| Formula | System | Functional | Remark | Result |
|---|---|---|---|---|
| aqueous cleavage of the Si-N bond of SiF3-NHSiH3 (a cluster model of silicon nitride) by water (helped by acetic acid) | microsolvated by 3 extra waters, 1 mol/L etchant, associative route, not the most favorable path found | r2SCAN-D4/SMD//B3LYP-D4 | this method missed its lab check; rough, as a constrained structure stands in for a saddle; ωB97M-V's Si-N barriers are far below those from measured etch rates | activation free energy at 25 °C (largest rise from the reactants or any earlier minimum) 25.3 kJ/mol |
| aqueous-phase Si–O bond scission by HF + H3O⁺ in the SiO2 model cluster Si(OH)F2-OSiH3 | associative mechanism, 3 additional explicit waters, preformed etchant complex at 1 mol/L | PBE0-D3(BJ)/SMD//B3LYP-D4 | this method missed its lab check | activation free energy at 25 °C (largest rise from the reactants or any earlier minimum) 52.1 kJ/mol; log10 of the pseudo-first-order Eyring rate constant per bond in s⁻¹ at 25 °C and 1 mol/L preassociated etchant 3.7 |